{"compound": "SbAsO₂F₂", "space_group": "#1", "method": "rev-vdW-DF2", "remark": "doubtful: it includes the strain energy of another functional's geometry", "energy of mixing from AsOF and SbOF in the P21 structure [meV/atom]": 0.468}